| crystal | space group | system | functional | remark | result |
|---|---|---|---|---|---|
| Al2AsPSe6Te2 | P1 | - | DFT-PBEsol | doubtful | direction-averaged optical dielectric constant 11.65; n∞ (orientational average) 3.413 |
| CaZnSn | P4/nmm | - | DFT (r2SCAN) | - | (ρλ)_c 125.5 10⁻¹⁶ Ω m² |
| Mg4SnSiO8 | P3m1 | - | DFT (LDA) | - | ΔEf -2.88 eV per atom |
| ordered BeSe0.25S0.75 | I4mm | - | r2SCAN+D3(BJ) | - | harmonic average of the effective mass of holes over crystal directions 2.224 m0; maximum zone-centre vibrational frequency of the computational cell 692.6 cm^-1; mixing energy relative to BeSe and BeS in the P4/nmm structure 3.396 meV/atom |
| WRu2In | P4/mmm | - | PET-OMat-S (machine-learned potential) | - | G_VRH 62.31 GPa; E_VRH 167.5 GPa; elastic modulus C11 287.3 GPa; elastic modulus C12 106.0 GPa; elastic modulus C13 163.2 GPa; elastic modulus C33 189.6 GPa |
| ordered Ba0.25Sr0.75O | Pm-3m | - | MS-B86bl | - | mean atomic volume 18.9 Å^3/atom |
| ScGeSbTe4 | R3m | (0001) plane strained biaxially by +1.5% | rVV10 | - | mean atomic volume 31.9 Å^3/atom |
| PtAlO2 | R-3m | - | SevenNet-0 (machine-learned potential) | - | lowest zone-centre optic mode frequency (negative when imaginary) 106.8 cm^-1 |